Computed values

| Compound | Symmetry | Method | Computed direct gap Eg,dir [eV] |
|---|---|---|---|
| SbGaBr₆ | No. 148 | HSE | 2.386 |